{"formula": "AlN(0001), with NH2 on three in four of the top Al atoms and NH3 on the rest", "case": "reaction N-H* + Ru(PhEt)(Et-chd) → N-Ru(PhEt)(Et-chd·H)* (Ru(PhEt)(Et-chd) = (1-ethyl-1,4-cyclohexadiene)(ethylbenzene)ruthenium), 1.00 nm² cell", "xc": "optB88-vdW//r2SCAN+rVV10", "remark": "not checked against measurements; includes a surface proton's move; the polar slab has an unscreened field", "reaction energy before product desorption, relative to the separated reactants [eV]": 1.35}
{"formula": "otherwise hydrogen-covered GaN(0001) surface", "case": "reaction CH3* + H* → CH2* + H2(g) (elimination from an adsorbed fragment; the group's H leaves with the other site's H) at two neighbouring top atoms (Ga-CH3 and Ga-H), H coverage of 3/4 monolayer, surface supercell of 1.05 nm²", "xc": "RPBE//r2SCAN+rVV10", "remark": "not checked against measurements", "reaction energy to the separated products [eV]": 1.64, "reaction energy to the separated products at the best site found [eV]": 1.51, "ΔE_rxn (adsorbed products, before desorption) [eV]": 1.73, "product desorption energy [eV]": -0.09}
{"formula": "the reaction CH3C(CH2)CHC(CH2)CH2* → CH3C(CH)CHC(CH2)CH2* + H* on Ru(10-15)", "xc": "optB88-vdW//rev-vdW-DF2", "remark": "not checked against measurements", "reaction energy at infinite separation of the adsorbed species [eV]": 0.09}
{"formula": "reaction Ir(acac)* + H* → Ir* + Hacac* on Ir(211)", "case": "Hacac: acetylacetone (enol), acac: acetylacetonate", "xc": "optB88-vdW//rev-vdW-DF2", "remark": "this method puts whole depositions too far uphill", "reaction energy at infinite separation of the adsorbed species [eV]": 0.43}
{"formula": "the reaction CH2C* → CH2* + C* on Al-terminated Al3Ti(110)", "xc": "RPBE//rev-vdW-DF2", "remark": "not checked against measurements", "reaction energy at infinite separation of the adsorbed species [eV]": 0.75}
{"formula": "reaction cyclo[CH(SiH2)CHCHCHCH]* → cyclo[CH(SiH)CHCHCHCH]* + H* on Si-terminated C49-TiSi2(021) (axes a < c < b)", "xc": "optB88-vdW//rev-vdW-DF2", "remark": "not checked against measurements", "reaction energy at infinite separation of the adsorbed species [eV]": -0.51}
{"formula": "SiI3N(CH3)2* → N(CH3)2* + SiI3* on Si-terminated tetragonal MoSi2(112)", "xc": "r2SCAN+rVV10//rev-vdW-DF2", "remark": "not checked against measurements", "reaction energy at infinite separation of the adsorbed species [eV]": -1.19}
{"formula": "the reaction CH2CH* → CH2* + CH* on Si-terminated PtSi(011) (axes b < a < c)", "xc": "RPBE//rev-vdW-DF2", "remark": "not checked against measurements; the surface itself rearranges", "reaction energy at infinite separation of the adsorbed species [eV]": 1.60}
{"formula": "the reaction Al(CH3)F* → AlF* + CH3* on Mo(111)", "xc": "rev-vdW-DF2", "remark": "this method puts whole depositions too far uphill", "reaction energy at infinite separation of the adsorbed species [eV]": 0.00}
{"formula": "the reaction SiH2OC(CH3)(CHC(CH3)(O))* → SiHOC(CH3)(CHC(CH3)(O))* + H* on Ru/Si-terminated CsCl-type RuSi(110)", "xc": "rev-vdW-DF2", "remark": "not checked against measurements", "reaction energy at infinite separation of the adsorbed species [eV]": 0.16}
{"formula": "conversion of surface-bound Al(CH3)2 and WCl5 into surface-bound Al(CH3)2Cl and WCl4 on W(110)", "xc": "RPBE//rev-vdW-DF2", "remark": "this method puts whole depositions too far uphill", "reaction energy at infinite separation of the adsorbed species [eV]": -0.43}
{"formula": "reaction Zn(C2H5)(acac)* → Zn(acac)* + C2H5* on Cu(111)", "case": "acac: acetylacetonate", "xc": "r2SCAN+rVV10//rev-vdW-DF2", "remark": "this method puts whole depositions too far uphill", "reaction energy at infinite separation of the adsorbed species [eV]": 0.03}